Computed values

When monoclinic La₄SbTe₂S (P2/m, No. 10) is calculated with r2SCAN+rVV10, the L* value is 55, the redness (a*) is -2, the yellowness (b*) is -7 and the chroma C* is 7.
When BaCaMg2Ge2 (P-3m1) is calculated with DFT (r2SCAN), the L* value is 74, the redness (a*) is 2, the yellowness (b*) is 0.00 and the chroma C* is 2.
When orthorhombic ScTi₃N₄ (Cmmm, No. 65) is calculated with DFT (r2SCAN), the L* value is 72, the redness (a*) is 21, the yellowness (b*) is 48 and the chroma C* is 52.
We ran DFT (r2SCAN) on rhombohedral Ca₃LaTl₄ (R3̄m, No. 166) and found that its L* value is 82, its redness (a*) is 3, its yellowness (b*) is 1 and its chroma C* is 3.
When tetragonal ScFe₂B₂ (I4/mmm, No. 139) is calculated with DFT (r2SCAN), the L* value is 79, the redness (a*) is 2, the yellowness (b*) is 2 and the chroma C* is 3.
We ran DFT (r2SCAN) on tetragonal Sr₂ScRh₄Sb₃ (P4̄m2, No. 115) and found that its L* value is 72, its redness (a*) is 2, its yellowness (b*) is -1 and its chroma C* is 2.
We ran r2SCAN+rVV10 on monoclinic NiPdNbTe₃ (P2₁/m, No. 11) and found that its L* value is 72, its redness (a*) is 0.00, its yellowness (b*) is -2 and its chroma C* is 2.
We ran DFT (r2SCAN) on hexagonal BaNi₃Zn₂ (P6/mmm, No. 191) and found that its L* value is 78, its redness (a*) is 4, its yellowness (b*) is 6 and its chroma C* is 7.
We ran DFT (r2SCAN) on monoclinic IrO₂F (Cc, No. 9) and found that its L* value is 66, its redness (a*) is -4, its yellowness (b*) is 12 and its chroma C* is 12.
When monoclinic NbTe2 (C2/m) is calculated with r2SCAN+rVV10, the L* value is 70, the redness (a*) is 1, the yellowness (b*) is 1 and the chroma C* is 1.
When MoCoGa (I4mm) is calculated with DFT (r2SCAN), the L* value is 81, the redness (a*) is 0.00, the yellowness (b*) is 2 and the chroma C* is 2.
We ran DFT (r2SCAN) on Sr2IrCuC (P4/mmm) and found that its L* value is 74, its redness (a*) is 0.00, its yellowness (b*) is 4 and its chroma C* is 4.
When orthorhombic ScIr₂Si₄ (Pnma, No. 62) is calculated with DFT (r2SCAN), the L* value is 72, the redness (a*) is -2, the yellowness (b*) is 0.00 and the chroma C* is 2.
When hexagonal Mg₇Zr (P6̄m2, No. 187) is calculated with DFT (r2SCAN), the L* value is 84, the redness (a*) is 3, the yellowness (b*) is -1 and the chroma C* is 4.
We ran DFT (r2SCAN) on tetragonal Y₂NbRh₅Zn₂ (P4/mbm, No. 127) and found that its L* value is 78, its redness (a*) is 1, its yellowness (b*) is 8 and its chroma C* is 8.
We ran r2SCAN+rVV10 on rhombohedral Pd₃PtSe₈ (R3̄m, No. 166) and found that its L* value is 77, its redness (a*) is -1, its yellowness (b*) is 1 and its chroma C* is 1.
When monoclinic TiTaW₃ (Cm, No. 8) is calculated with DFT (r2SCAN), the L* value is 79, the redness (a*) is 1, the yellowness (b*) is 3 and the chroma C* is 3.
We ran r2SCAN+rVV10 on monoclinic silver antimony selenide (AgSbSe₂) (Cm, No. 8) and found that its L* value is 80, its redness (a*) is -2, its yellowness (b*) is 10 and its chroma C* is 10.
We ran DFT (r2SCAN) on tetragonal NaSr₂ (I4/mmm, No. 139) and found that its L* value is 88, its redness (a*) is 1, its yellowness (b*) is 6 and its chroma C* is 6.
We ran DFT (r2SCAN) on orthorhombic Pd₈PtBi₂ (Immm, No. 71) and found that its L* value is 84, its redness (a*) is 1, its yellowness (b*) is 3 and its chroma C* is 3.
When tetragonal Ni₂IrPd (P4/mmm, No. 123) is calculated with DFT (r2SCAN), the L* value is 90, the redness (a*) is 0.00, the yellowness (b*) is 3 and the chroma C* is 3.
We ran DFT (r2SCAN) on Ca5Pd3 (I4/mcm) and found that its L* value is 78, its redness (a*) is 6, its yellowness (b*) is 7 and its chroma C* is 9.
When orthorhombic PdCuAl₃ (Cmc2₁, No. 36) is calculated with DFT (r2SCAN), the L* value is 84, the redness (a*) is -1, the yellowness (b*) is 0.00 and the chroma C* is 1.
We ran DFT (r2SCAN) on orthorhombic YIrZn (Pnma, No. 62) and found that its L* value is 80, its redness (a*) is 0.00, its yellowness (b*) is 0.00 and its chroma C* is 1.